## SnBGe10 (P1), close pair
r2SCAN results
unit cell dimension a: 8.399 Å
lattice parameter b: 8.387 Å
c-axis lattice parameter: 8.969 Å
shortest B–B distance: 1.750 Å

## InSe$_{2}$, ultrathin sheet
r2SCAN results
unit cell dimension a: 3.926 Å
lattice parameter b: 7.314 Å
thickness between the outermost atoms: 8.078 Å

## Ta$_{3}$B$_{2}$ (P4/mbm, No. 127), Au atom occupying a Ta lattice site (Au$_\text{Ta}$) (12-fold site), 1/18 substitution
r2SCAN results
unit cell dimension a: 6.182 Å
c-axis lattice parameter: 3.285 Å
average nearest-neighbor distance at the 12-coordinate dopant site: 2.745 Å
change in cell volume per atom: -0.058 %

## BeCu2SiSe4 (I-42m)
r2SCAN results
unit cell dimension a: 5.312 Å
c-axis lattice parameter: 11.18 Å

## K2NiF4-type C2S, vanadium atom occupying a Ca lattice site, 1/10 substitution
r2SCAN results
unit cell dimension a: 3.548 Å
c-axis lattice parameter: 11.71 Å
average nearest-neighbor distance at the 9-coordinate dopant site: 2.476 Å
change in cell volume per atom: -1.042 %

## Pb$_{2}$CGe (R3m, No. 160)
r2SCAN results
unit cell dimension a: 4.091 Å
c-axis lattice parameter: 20.87 Å
density: 8.219 g/cm3
average nearest-neighbor distance: 2.426 Å
closest atom–atom distance: 2.295 Å

## BaPdAgSb$_{2}$ (P4/nmm, No. 129)
r2SCAN results
unit cell dimension a: 4.810 Å
c-axis lattice parameter: 11.13 Å

## TiNbCo$_{4}$ (C2/m, No. 12)
PBEsol results
unit cell dimension a: 8.087 Å
lattice parameter b: 4.669 Å
c-axis lattice parameter: 8.084 Å

## X1-lutetium orthosilicate, Ni atom occupying a Si lattice site (Ni$_\text{Si}$), 1/4 substitution
HSE06 results
unit cell dimension a: 9.115 Å
lattice parameter b: 6.680 Å
c-axis lattice parameter: 6.626 Å
average nearest-neighbor distance at the 4-coordinate dopant site: 1.757 Å
change in cell volume per atom: 1.013 %

## Sr$_{2}$Au$_{5}$Al$_{5}$ (Pmmm, No. 47), Hg atom occupying an Al lattice site (Hg$_\text{Al}$) (next to 3 Al and 5 Au), 1/10 substitution
r2SCAN results
unit cell dimension a: 4.375 Å
lattice parameter b: 5.599 Å
c-axis lattice parameter: 9.977 Å
average nearest-neighbor distance at the 8-coordinate dopant site: 2.887 Å
change in cell volume per atom: 1.569 %

## tetragonal strontium titanium oxide, Se atom occupying an O lattice site (Se$_\text{O}$) (4-fold site), 1/24 substitution
r2SCAN results
unit cell dimension a: 5.673 Å
c-axis lattice parameter: 7.807 Å
average nearest-neighbor distance at the 2-coordinate dopant site: 2.342 Å
change in cell volume per atom: 5.428 %

## CdHg$_{2}$Se$_{3}$ (Cc, No. 9), Ga atom occupying a Hg lattice site (Ga$_\text{Hg}$) (site 2 of 2), 1/12 substitution
r2SCAN results
unit cell dimension a: 7.536 Å
lattice parameter b: 13.06 Å
c-axis lattice parameter: 7.553 Å
average nearest-neighbor distance at the 4-coordinate dopant site: 2.456 Å
change in cell volume per atom: -0.366 %